Hf6MnInBi [P-6] | r2SCAN meta-GGA | density: 12.70 g/cm³ | mean distance to the nearest neighbour: 2.815 Å | lattice constant a: 7.890 Å | lattice constant c: 3.516 Å | mean distance from Hf to its 2 nearest neighbours: 2.794 Å
Mg3ZnSe2Te2 [Pmm2] | r2SCAN meta-GGA | formation energy: -1.09 eV/atom
Ta6AlGa [Amm2], 1 + 1 superlattice | r2SCAN meta-GGA | density: 14.22 g/cm³ | mean distance to the nearest neighbour: 2.775 Å | lattice constant a: 4.662 Å | lattice constant b: 6.211 Å | lattice constant c: 9.535 Å | mean distance from Al to its 12 nearest neighbours: 2.914 Å
Ga2AlInO4 [R-3m, rhombohedral], superlattice with 1/1 periodicity | DFT-LDA | density of states within about 0.4 eV of the Fermi level: 0.078 states/eV per atom
AuInGeSe2S2 [P-4], 2 + 2 superlattice | MS0 | calculated band gap: 1.01 eV
cubic CaZrO3 [Pm-3m] | HSE06+BSE | refractive index at 589 nm with excitons: 2.218; vs lab value: CaZrO3 (orthorhombic perovskite, Pnma): refractive index 2.05 (at 589 nm, least principal value)
LiYbAg2Sb2 [P-3m1, trigonal] | r2SCAN meta-GGA | volume: 22.2 Å³/atom
Ba2MoWO8 [I-4, tetragonal], superlattice with 1/1 periodicity | r2SCAN meta-GGA (remark: doubtful: the result may have an error that comes from the set-up or the analysis) | mean electron effective mass: 2.28 m_e